DFT results

amorphous Mg45Fe36Zr19 was studied in r2SCAN meta-GGA (remark: a learned potential made the glass), where its density equals 4.313 g/cm³, its mean coordination equals 12.2, its mean bond length equals 2.962 Å and its formation energy equals 0.140 eV/atom.
glassy Fe-Ni-P (35 at.% Ni and 22 at.% P, balance Fe) was studied in r2SCAN meta-GGA (remark: a learned potential made the glass), where its density equals 7.457 g/cm³, its mean coordination equals 12.0, its mean bond length equals 2.518 Å and its formation energy equals -0.193 eV/atom.
Within r²SCAN+rVV10, Si₂₉.₄Mg₈.₃O₅₃N₉.₄ glass (remark: a learned potential made the glass) is found to have a density of 2.640 g/cm³, a Young's modulus of 101 GPa, a mean coordination of the cations of 4.16, a mean bond length of 1.748 Å and a formation energy of -2.63 eV/atom.
Within r²SCAN+rVV10, amorphous Zn50Ga26Ge24 oxide (remark: a learned potential made the glass) is found to have a density of 5.060 g/cm³, a Young's modulus of 86.2 GPa, a mean coordination of the cations of 4.34, a mean bond length of 1.909 Å and a formation energy of -1.74 eV/atom.